DFT results

Within HISS, AgZnAsO4 (space group I-4) ((001) in-plane biaxial strain of +0.75%) is found to have a calculated direct gap E_g,dir of 4.381 eV.
Within r2SCAN+D3(BJ), InAl2P2Sb (space group Cm) is found to have a calculated direct gap E_g,dir of 1.410 eV.
Na3HCl2 (space group P-3m1) was studied in r2SCAN+rVV10, where its calculated direct gap E_g,dir equals 5.061 eV.
2H-silicon carbide (space group P63mc) ((11-20) in-plane biaxial strain of -1.5%) was studied in GFN1-xTB (tight binding), where its calculated direct gap E_g,dir equals 4.289 eV. Experiment gives unstrained SiC (cubic, F-43m) a smallest direct gap of 6.0 eV (300 K).
Within DD-RSH-CAM, HgGa2S2Se2 (space group C2) is found to have a calculated direct gap E_g,dir of 2.514 eV.
CsZnBiBr6 (space group P312) was studied in r2SCAN+D3(BJ), where its calculated direct gap E_g,dir equals 3.914 eV.
Within DD-RSH-CAM, Na2SnTeO6 (space group R3) (uniaxially strained by +2% along [0001]) is found to have a calculated direct gap E_g,dir of 6.658 eV.
Within r²SCAN, In3P2Sb (space group P-4m2) is found to have a calculated direct gap E_g,dir of 0.238 eV.
Within HSE06, Ba2Sr2Ti2Te7Se (space group P1) is found to have a calculated direct gap E_g,dir of 1.678 eV.
Within BEEF-vdW, K2CdSiSe4 (space group I-42m) (keeping the K2CdSiTe4 lattice) is found to have a calculated direct gap E_g,dir of 1.776 eV.
Cs2AuAlH6 (space group Cm) (keeping the Cs2AuGaH6 lattice) was studied in HSE06 (remark: doubtful: it relaxed to a cell whose proportions differ from the given one's by over 8%), where its calculated direct gap E_g,dir equals 5.023 eV.
Within optB86b-vdW, GaAlB2N4 (space group R3m) (at 10 GPa) is found to have a calculated direct gap E_g,dir of 3.668 eV.